First-principles data

Crystal	Case	Functional	Remark	Barrier to migrate 10 Å from its lowest site [eV]
iridium interstitial in amorphous In2O3	charge state -1, averaged over cells	HSE06 on r²SCAN geometries	not checked against measurements; a learned potential made the glass; charge or spin leaves the guest in some cells; an electronic state is unsure; a lower path may be missing	3.14
molybdenum interstitial in amorphous Al2SiO5	charge state +2, averaged over cells	DD-PBE0 on r²SCAN geometries	not checked against measurements; a learned potential made the glass; a lower path may be missing	2.64
potassium interstitial in amorphous HfAl2O5	charge state +1, averaged over cells	PBEsol on r²SCAN geometries	not checked against measurements; a learned potential made the glass; the glass settles at the lowest site, which raises the barrier; a lower path may be missing	3.28
extra Ni atom in organosilicate glass (SiCOH), CH2 bridge fraction 25%	charge state 0, averaged over cells	HSE06 on r²SCAN geometries	not checked against measurements; the glass is a bond-switching model	1.31
molybdenum interstitial in amorphous WO3	charge state +6, averaged over cells	HSE06 on r²SCAN geometries	not checked against measurements; a learned potential made the glass; a saddle is unconfirmed; a lower path may be missing; the glass settles at the lowest site, which raises the barrier	3.14
an extra Ti atom in amorphous SiOₓ with x = 1.5	charge 0, mean over cells	r²SCAN+rVV10 on r²SCAN geometries	not checked against measurements; the glass is a bond-switching model; charge or spin leaves the guest in some cells; a lower path may be missing	2.23
iridium interstitial in amorphous Zn2SiO4	charge state 0, averaged over cells	r²SCAN+rVV10 on r²SCAN geometries	not checked against measurements; a learned potential made the glass; charge or spin leaves the guest in some cells	2.49
an extra Zn atom in amorphous SrTiO3	charge +2, mean over cells	DD-PBE0 on r²SCAN geometries	not checked against measurements; a learned potential made the glass	1.81
an extra Ag atom in amorphous SiOCN with 11% H	charge +1, mean over cells	r²SCAN	not checked against measurements; the glass is a bond-switching model	0.91
nickel interstitial in amorphous Zn2SiO4	charge state 0, averaged over cells	r²SCAN	not checked against measurements; a learned potential made the glass; charge or spin leaves the guest in some cells	1.96
single W impurity in OSG (SiCOH) with a CH3/Si ratio of 1	charge state +1, averaged over cells	PBEsol on r²SCAN geometries	not checked against measurements; the glass is a bond-switching model; a saddle is unconfirmed; a lower path may be missing; an electronic state is unsure	4.56
an extra Ni atom in amorphous MgSiO3	charge +1, mean over cells	r²SCAN	not checked against measurements; a learned potential made the glass	1.92